First-principles data

Compound	Symmetry	Case	Functional	Bi–neighbour distance averaged over the 6 closest atoms [angstrom]	Sb–neighbour distance averaged over the 6 closest atoms [angstrom]
monoclinic Na2BiSbS3Te	Cm	2 + 2 superlattice	PBE	2.933	2.879